HSE06 hybrid DFT run on CdPb3SeTe3 (space group Cm, no. 8), external pressure of 4 GPa finished: V/N = 29 Å³ per atom
DFT (PBEsol) run on FeIr2Zn (space group P4/mmm) finished: a-axis length = 2.715 Å, unit-cell edge length c = 7.121 Å, crystal density = 15.99 g/cm3, mean NN distance = 2.584 Å, shortest center-to-vertex distance in the Zn coordination polyhedron = 2.691 Å, d_max from Zn to its first coordination shell = 2.715 Å